Simulation summary

| formula | space group | case | method | remark | result |
|---|---|---|---|---|---|
| orthorhombic Ca2ZnSb2 | Ibam, no. 72 | at T = 600 K | r2SCAN+rVV10 | - | 100 × F_cubic/F_harmonic at classical thermal displacements 30; % of heat-carrying phonon scattering from 4ph processes 13; percent of lattice heat conduction due to interband phonon tunneling 16 |
| triclinic Ba2P2TeO9 | P-1, no. 2 | mobile electrons | HSE06+SOC | - | Seebeck coefficient at 600 K and a carrier concentration of 1e+18 cm⁻³ -662 μV/K; Seebeck coefficient at 600 K and a carrier concentration of 1e+19 cm⁻³ -464 μV/K; Seebeck coefficient at 600 K and a carrier concentration of 1e+20 cm⁻³ -266 μV/K; Seebeck coefficient at 600 K and a carrier concentration of 1e+21 cm⁻³ -72 μV/K |
| rock-salt SrS | Fm-3m, no. 225 | holes in the valence band | HSE06+SOC | - | Seebeck coefficient at 900 K and a carrier concentration of 1e+18 cm⁻³ 727 μV/K; Seebeck coefficient at 900 K and a carrier concentration of 1e+19 cm⁻³ 530 μV/K; Seebeck coefficient at 900 K and a carrier concentration of 1e+20 cm⁻³ 336 μV/K; Seebeck coefficient at 900 K and a carrier concentration of 1e+21 cm⁻³ 168 μV/K |
| rhombohedral RbLuSe2 | R-3m, no. 166 | at T = 600 K | r2SCAN+rVV10 | - | phonon thermal conductivity (κph) 1.6 W/m·K; lattice thermal conductivity κl in the absence of isotopic disorder 1.6 W/m·K; lattice thermal conductivity at a grain size of 100 nm 1.4 W/m·K; lattice heat diffusivity 1.2 mm²/s; volumetric heat capacity at constant volume 1.42 MJ/(m³ K); mode-heat-capacity-weighted average anharmonic linewidth as a percentage of frequency 2.8 |
| orthorhombic ordered LaTe2Se0.5S0.5 | Amm2, no. 38 | at T = 300 K | r2SCAN+rVV10 | metallic, and in good metals electrons carry most of the heat; the lattice part leaves out scattering by electrons, so may be too high | κ_lat (a axis) 4.9 W/m·K; κL,b 4.5 W/m·K; c-axis lattice thermal conductivity 0.64 W/m·K |
| orthorhombic AgP3O9 | C2221, no. 20 | - | r²SCAN | - | phonon cut-off frequency ν_max 1209 cm-1; frequency of the highest longitudinal optical (LO) mode at the Γ point 1192 cm-1 |
| monoclinic Sr2PdIrO6 | C2/m, no. 12 | - | r²SCAN | - | u_rms(Ir) along a at 298 K 0.075 Å; r.m.s. amplitude of vibration of iridium parallel to the b axis at 298 K 0.055 Å; Ir c-axis RMS displacement at 298 K 0.065 Å; u_rms(O) along a at 298 K 0.100 Å; r.m.s. amplitude of vibration of oxygen parallel to the b axis at 298 K 0.090 Å; O c-axis RMS displacement at 298 K 0.094 Å |
| V5RuSi2 | P-4m2 | - | r²SCAN | - | (1/ρ)(dρ/dT) at room temperature 0.41 % per K; resistivity ρ at T = 77 K 3.4 μΩ·cm; lowest 8 nm nanowire resistivity among the three axes at room temperature 59 μΩ·cm; current-weighted carrier mean free path ℓ (300 K) 3.5 nm; Drude scattering time τ at room temperature 11 fs; κel at room temperature from the Wiedemann–Franz relation 15 W/m·K |
| tetragonal ScSnTaO6 | P42nm, no. 102 | - | r²SCAN | - | phonon cut-off frequency ν_max 823 cm-1; centroid of the phonon DOS 375 cm-1; Debye temperature from the mean phonon frequency 719 K; largest frequency gap in the phonon band structure 24 cm-1; vibrational zero-point energy 69.7 meV per atom; constant-volume specific heat capacity at 298 K 0.382 J/(g K) |
| Sr3YRhO6 | R-3c | holes | HSE06+SOC | The holes are so heavy that they may hop rather than move in bands, which the calculation assumes | Seebeck coefficient at room temperature and a carrier concentration of 1e+18 cm⁻³ 740 μV/K; Seebeck coefficient at room temperature and a carrier concentration of 1e+19 cm⁻³ 542 μV/K; Seebeck coefficient at room temperature and a carrier concentration of 1e+20 cm⁻³ 345 μV/K; Seebeck coefficient at room temperature and a carrier concentration of 1e+21 cm⁻³ 155 μV/K |
| CdBeS2 | I-42d | - | r²SCAN | - | square root of the per-axis mean-square displacement (MSD) of Cd at 0 K 0.043 Å; square root of the per-axis mean-square displacement (MSD) of Be at 0 K 0.068 Å; square root of the per-axis mean-square displacement (MSD) of S at 0 K 0.049 Å |
| layered perovskite K2NiF4 | - | at T = 300 K | r2SCAN+U | - | cutoff frequency for 50% of the phonon heat transport in 100 nm grains 77 cm-1; cutoff frequency for 90% of the phonon heat transport in 100 nm grains 269 cm-1 |
| K3YV2O8 | P-3m1 | - | HSE | - | high-frequency dielectric constant 3.03; index of refraction (n) 1.74; double refraction 0.001; sub-bandgap reflectance 0.073; electronic polarizability αe 22.0 Å³ per formula unit |
| rhombohedral Zn2GaSbO6 | R3, no. 146 | - | r²SCAN | - | F_vib(50 K) 67 meV per atom; F_vib(100 K) 65 meV per atom; F_vib(200 K) 57 meV per atom; F_vib(298 K) 41 meV per atom; F_vib(600 K) -44 meV per atom; F_vib(1000 K) -211 meV per atom |
| (VO)2P2O7 | Pbcn | - | r2SCAN+U and HSE06 | - | high-frequency dielectric constant 3.38; ionic contribution to the dielectric constant 4.26; index of refraction (n) 1.84; double refraction 0.128; sub-bandgap reflectance 0.087; electronic polarizability αe 15.7 Å³ per formula unit |
| beta-CdP2 | - | - | r²SCAN | signs depend on the cell's orientation | piezoelectric constant d14 0.2 pC/N |
| hexagonal LiBaSb | P63/mmc, no. 194 | holes in the valence band | HSE06+SOC | - | peak thermoelectric power factor per relaxation time at room temperature 4.0 ×10¹⁰ W/(m K² s); peak thermoelectric power factor per relaxation time at 600 K 11 ×10¹⁰ W/(m K² s); peak thermoelectric power factor per relaxation time at 900 K 18 ×10¹⁰ W/(m K² s) |
| YIn2AlS6 | C2/c | at 300 K | r2SCAN+rVV10 | - | κL ∥ a (within one 100 nm grain) 1.1 W/m·K; phonon thermal conductivity in the b direction inside one 100 nm grain 0.95 W/m·K; lattice thermal conductivity κL of an individual 100 nm crystallite along the c axis 1.3 W/m·K |
| CsP4N7 | Pnma | - | r²SCAN | - | avg. on-site spring constant k of Cs 75 N/m; avg. on-site spring constant k of P 773 N/m; avg. on-site spring constant k of N 469 N/m |
| trigonal ordered Cs1.5Na0.5MoO4 | P-3m1, no. 164 | - | r²SCAN | - | E_above_hull 4 meV per atom; energy of cohesion 4.92 eV per atom; volumetric mass density 4.30 g/cm3 |
| hexagonal SrInAsO | P63mc, no. 186 | at T = 300 K | r²SCAN | - | κ_lat (a axis) 5.8 W/m·K; κL,b 5.8 W/m·K; c-axis lattice thermal conductivity 3.6 W/m·K |
| trigonal AgScSe2 | P-3m1, no. 164 | - | HSE | - | high-frequency dielectric constant 8.91; index of refraction (n) 2.98; double refraction 0.058; sub-bandgap reflectance 0.248; electronic polarizability αe 15.1 Å³ per formula unit |
| Ag | - | at T = 300 K | r²SCAN | - | 100 × F_cubic/F_harmonic at classical thermal displacements 25; % of heat-carrying phonon scattering from 4ph processes 21; percent of lattice heat conduction due to interband phonon tunneling 1 |
| Rb2(OH)Br | P21/m | - | r2SCAN and r2SCAN+rVV10 | - | high-frequency dielectric constant 2.46; ionic contribution to the dielectric constant 3.03; index of refraction (n) 1.57; double refraction 0.014; sub-bandgap reflectance 0.049; electronic polarizability αe 9.93 Å³ per formula unit |